Crystal, Symmetry, Case, Theory, Remark, Result
otherwise H-covered Si(001)-2×1, -, "reaction GeCl2(g) → GeCl2* (addition to dangling bonds; the Ge atom bridges the two sites) at the two atoms of one dimer (bare Si and bare Si), 2.36 nm² cell", r2SCAN+rVV10, -, length of the new Ge-Si bond in the product (shorter of two) 2.39 Å; length of the new Ge-Si bond in the product (longer of two) 2.39 Å
La on Zr's site in a stack of monoclinic ZrO2(010) between TiN(001) electrodes with 5.5 more O per nm², -, "N = 9.2×10¹³ cm⁻², m-ZrO2 site coordinated to 7 O, 8.5 Å from the electrode's outermost plane at interface 1", DFT-r2SCAN, one site in one model; not checked against measurements, formation energy at the electrode's Fermi level (against double hcp La and hcp Zr) 1.41 eV
a-InGaZnO (In:Ga:Zn = 1:1:4), -, "O vacancy (charge +1; the missing O was bonded to 1 In and 3 Zn; nearest metals Zn at 1.7 Å, Zn at 1.9 Å, In at 2.1 Å, Zn at 2.5 Å and Ga at 3.6 Å)", LAK on r2SCAN geometries, not checked against measurements; a learned potential made the glass; it may ionize in a larger cell; this form is never the stable one in HSE06, "standard deviation of the whole ESR pattern from In, Ga and H hyperfine splittings 33.3 mT; standard deviation of the whole ESR pattern from In, Ga and H hyperfine splittings (without the nucleus that adds most) 3.5 mT; participation ratio of the spin (as a share of a cell of about 160 atoms) 0.084"
β-Si3N4, P63/m, "As on N's site, on the N site with 3 Si neighbours at a mean 1.73 Å, net spin 0 μB at charge +2 and 1 μB at charge +1", HISS, one charge is never the lowest (negative U); this method missed its lab check, transition level above valence band (+2/+1) 2.13 eV; transition level below conduction band (+2/+1) 4.49 eV
single Co adatom at an A step (with a square microfacet) of Cu(111), -, -, RPBE, -, energy at the step's foot relative to the terrace -0.643 eV
tetragonal PbZr0.5Ti0.5O3(001) film (space group P4mm) between two short-circuited SrO-terminated SrRuO3(001) electrodes, -, "17 cation planes thick, ending in (Zr,Ti)O2, ordered alloy, cubic perovskite SrRuO3 strained to fit the film, abrupt single-domain model, at the interface that the polarization points toward", r2SCAN+rVV10, not checked against measurements, areal density of contacts from the film's Ti to the electrode's O 3.1 per nm²; shortest length of contacts from the film's Ti to the electrode's O 1.79 Å; mean length of contacts from the film's Ti to the electrode's O 1.79 Å; areal density of contacts from the film's Zr to the electrode's O 3.1 per nm²; shortest length of contacts from the film's Zr to the electrode's O 1.96 Å; mean length of contacts from the film's Zr to the electrode's O 1.96 Å
"hydroxylated α-cristobalite SiO2(101) (single silanols, 4.9 OH/nm²)", -, "C atom (in a molecule with no bond to the surface; bonded to O and 2 C; one of 2 alike) of intact adsorbed hexafluoroacetylacetone (enol), surface coverage 0.61 nm⁻²", r2SCAN ΔSCF on r2SCAN+rVV10 geometries, "its lab check passed, but had no case like this; less sure, as electrons probably drifted into a level that the hole pulls down", "core-level C 1s binding energy (from the vacuum level of the adsorbate-free surface, calibrated to one measured line) 294.21 eV"
amorphous Al2O3 with 7.2 OH per nm², -, "MoO2Cl2 adsorbed on a full inhibitor layer of 1,2-ethanedithiol (bound by ethanedithiol + OH* → C2H5S2* + H2O; 2.7 per nm²), less one molecule per cell,, 1.11 nm² cell", r2SCAN+rVV10, one patch of a glass that a learned potential made; the slab has a lower form, shortest distance from the molecule's O to the surface's H 1.70 Å; shortest distance from the molecule's Mo to an inhibitor's S 2.57 Å; height of the precursor's Mo above the undisturbed layer's top heavy atom 0.0 Å; net Bader charge of the adsorbed molecule -0.31 e
Si-Ge bond oxidation in an aqueous medium with H2O2 as the oxidizing agent (SiGe represented by a SiH2(OH)-GeH3 cluster), -, "stepwise oxidation mechanism, 3 additional explicit waters, etchant concentration 1 mol/L", ωB97M-V/SMD//B3LYP-D4, this method missed its lab check, "Gibbs energy of the reactant complex relative to the separated reactants (25 °C) 24.8 kJ/mol; Gibbs energy of the first intermediate relative to the separated reactants (adduct, 25 °C) 86.0 kJ/mol; Gibbs energy of the second intermediate relative to the separated reactants (adduct, 25 °C) 37.3 kJ/mol; Gibbs energy of the third transition state relative to the separated reactants (Ge-O forms, Si-Ge breaks, O-O breaks and H transfer, 25 °C) 89.5 kJ/mol; Gibbs energy of the product complex relative to the separated reactants (25 °C) -445.6 kJ/mol"
interstitial H in amorphous Ga-Zn oxide (Ga:Zn = 1:5), -, mean over O sites bonded to 5 Zn, DFT-r2SCAN, a learned potential made the glass; not checked against measurements, energy relative to the average O site (charge +1) -0.08 eV
"AlN (wurtzite), Mg content 16.7% and Ti content 16.7% of cation sites", -, "(0001) growth plane, +2% biaxial strain, disorder represented by a single quasi-random Al32Mg8Ti8N48 supercell", r2SCAN+rVV10, -, effective coordination number of N 3.8; mean bond length of N 1.930 Å
H interstitial in an amorphous Ga-Zn mixed oxide (Ga:Zn = 1:2 by moles of metal), -, "156-atom cell, configuration 6", DD-PBE0 + transition-state theory with r2SCAN prefactors, "a learned potential made the glass; the activation energy is too high, to judge by measurements; a lower path may be missing", "activation energy of the defect's diffusivity (charge +1, 100 to 400 °C) 1.25 eV; log10 of the diffusivity's Arrhenius prefactor in cm²/s (charge +1, 100 to 400 °C) -0.6"
bcc W Σ3 (112)[1-10] symmetric tilt grain boundary containing N solute, -, one segregated atom for every 0.74 nm² of boundary, DFT-r2SCAN, only its sign was checked against measurements, Rice-Wang change in the work of separation per solute atom (negative if embrittling) (solute at its most stable site on either fracture surface) -1.21 eV; change in the work of separation per area (solute at its most stable site on either fracture surface) -0.26 J/m²
amorphous GaZnO_x (Ga/Zn = 1/1), -, "Ga atom (with a share of the trapped electrons; neighbours O at 1.80, 1.88 and 1.90 Å; nearest metal Zn at 2.56 Å; 1.65 Å from the defect) at an O vacancy (charge 0; the missing O was bonded to 1 Ga and 3 Zn; nearest metals Zn at 1.5 Å, Ga at 1.7 Å, Zn at 1.8 Å, Zn at 2.5 Å and Ga at 3.3 Å)", LAK on r2SCAN geometries, "such values missed their lab check; a learned potential made the glass; the sign means little, as η is near 1", quadrupole coupling C_Q of ⁷¹Ga 17.9 MHz; field-gradient asymmetry η 0.88
the reaction TaI3* → TaI2* + I* on Al-terminated Al3Ta(110), -, -, RPBE//rev-vdW-DF2, -, activation barrier from the adsorbed reactant 0.31 eV
cubic GaP, F-43m, "(110)-oriented surface, slab thickness 19.3 Å, 1×1 surface unit cell, geometry optimized, interplanar distance at the cut 1.93 Å, mixed Ga/P termination on both faces, uppermost P atom", DFT-r2SCAN, -, outward displacement from the bulk site 0.20 Å; lateral displacement from the bulk site 0.13 Å; Bader charge -0.79 e; shortest P-Ga distance 2.317 Å